gas-phase reaction [GeMe2]2 → 2 GeMe2
functional: a collision-limit estimate on r2SCAN-D4//PBE0-D3(BJ)
remark: not checked against measurements; a structure keeps a stray imaginary mode
log10 k∞ (s⁻¹), upper bound, 200 °C: -1.1
log10 k∞ (s⁻¹), upper bound, 300 °C: 2.3
log10 k∞ (s⁻¹), upper bound, 400 °C: 4.6

rearranged OH-terminated amorphous InGaZnO₄ after adsorption of 6.9 HCl/nm², removal of one surface atom as GaCl3(g), 1.16 nm² cell
functional: r2SCAN+rVV10
remark: not checked against measurements; a rebuilt layer, which a real surface needn't reach; an upper bound; one patch of a glass that a learned potential made
lowest-energy removal cost among the sites examined, any ligands taken off the surface: 4.80 eV

octafluorocyclobutane adsorbed on bare Ru(0001), coverage 0.99 per nm², intact
functional: r2SCAN+rVV10
Bader charge on the adsorbate (net, positive for electron loss): -0.10 e
Δφ upon adsorption: -0.27 eV

O vacancy near the o-Hf₀.₅Zr₀.₅O₂(100)/a-SiO₂ interface, 0.7 Å into the orthorhombic Hf0.5Zr0.5O2 from interface 1, at a site bonded to 1 Hf + 1 Zr
functional: HSE
remark: one site in one model
net magnetic moment (spin only) in charge state +2: 0.00 Bohr magnetons
shortest Zr-Hf distance across the vacancy in charge state +2: 3.90 angstrom

gas-phase dissociative electron attachment e⁻ + PPhCl2 → PCl2⁻ + Ph
functional: r2SCAN-D4//ωB97X-D3(BJ)
remark: not checked against measurements
Eth (thermochemical, 0 K): 1.69 eV

niobium phosphide (I4₁md), free-standing [110] nanowire (d = 1.25 nm), 36 atoms per repeat, as Nb18P18, 300 K, current along the wire
functional: r²SCAN
remark: not checked against measurements; partly reconstructed from the ideal cut; magnetic here, unlike the bulk, perhaps spuriously; functionals differ widely on its moments; its moments gain little, and may vanish with more k-points; the k-mesh may miscount a channel
ballistic conductance: 2.31 G₀
conductance per unit cross-section in the ballistic limit: 0.146 ×10¹⁵ S/m²
ballistic conductance per unit area relative to bulk: 2.21
conductivity relative to bulk at the same constant relaxation time: 0.904
majority-spin ballistic conductance fraction G_maj/(G_maj + G_min): 60 %

WO3 (P21/c), interstitial B
functional: HSE
remark: a lower state may be missing; a less sure level; not converged with the cell's size; may be too deep; the host's gap is unsure; this method missed its lab check
(+2/+1) thermodynamic transition level above the valence band edge: 2.90 eV
(+2/+1) thermodynamic transition level below the conduction band edge: 0.20 eV

gas-phase reaction Al(EtCp)I2 → Al(EtCp)I + I
functional: r2SCAN-D4//PBE0-D3(BJ)
remark: not checked against measurements
enthalpy change for the reaction at 298 K: 299.7 kJ mol⁻¹

interstitial O near the interface of orthorhombic HfO2(100) on amorphous SiO2, 6.2 Å into the amorphous SiO2 from interface 2, bonded to 2 Si at charge 0, bonded to 2 Si at charge -2
functional: TASK
remark: one site in one model; shallow levels aren't counted; its depth differs with its charge
thermodynamically stable charge state at EF = E_VBM of orthorhombic HfO₂: 0.00 e
lowest-energy charge state with the Fermi level at the conduction-band minimum of orthorhombic HfO₂: -2 e

α-cristobalite SiO2(101) with 4.9 Si-CH3 per nm², Cl atom (bonded to Al) of intact adsorbed AlMe2Cl, coverage 0.61 per nm²
functional: r2SCAN on r2SCAN+rVV10 geometries
Bader atomic charge q(Cl) in the electronic ground state: -0.82 e
QTAIM charge of Cl in the presence of the core hole, including the hole's charge: -0.01 e
increase in the adsorbate's Bader electron population with the core hole (an overestimate of the charge transfer): 0.10

SiH(NMe2)3 adsorbed on bare Ti(0001), coverage 0.84 per nm², intact
functional: r2SCAN+rVV10
remark: the slab's magnetism is unchecked; the slab's magnetism is probably much exaggerated; at best metastable, as a reacted form is lower in r2SCAN+rVV10; some Bader basins are ill defined
Bader charge on the adsorbate (net, positive for electron loss): -0.33 e

cleavage of iodine from surface-bound CH₃I, with CH₃ and I both staying adsorbed, on TaSi₂(10-12) terminated by silicon
functional: harmonic transition-state theory on RPBE//rev-vdW-DF2
remark: the surface itself rearranges
log₁₀(k_−1/s⁻¹), reverse step, per site with θ = 1 for each reacting adsorbate, T = 300 °C: -3.7

Al substituting for Ru at the RuAl(110)/Si-terminated 3C-SiC(111) coincidence interface, one antisite atom per 1.64 nm², matched at 13:20 surface cells, rotated by 16.1°, SiC strained by 0.8% and -1.3%
functional: r²SCAN
remark: not checked against measurements; an idealized interface, with no sites tried inside the SiC; the host has moments that may be an artifact
solute binding energy at the most stable site relative to a substitutional site in bulk RuAl, negative if bound: -0.42 eV

zincblende indium phosphide, fluorine replacing phosphorus, charge +2, F relaxed off the site, no free-carrier scattering, 1e20 defects/cm³
functional: HSE06 (partly with r2SCAN force constants) + T-matrix and Boltzmann transport
remark: the same calculation in r2SCAN missed its lab check on dopants that give free carriers; rough, as a distortion around the defect is nearly unstable
κL (300 K, defect mass perturbation only): 70.0 W/(m K)

calcium monosilicide (Cmcm), vacant silicon site
functional: RPBE + transition-state theory with r2SCAN vibrations
remark: the same calculation in r2SCAN missed its lab check on diffusion in compounds; a lower path may exist
log10(D_defect,b / cm² s⁻¹) at 300 °C: -26.7

an adatom of Pd on free-standing monolayer 2H-WSe2
functional: rev-vdW-DF2
stable defect charge q (EF = midgap): 0.00 e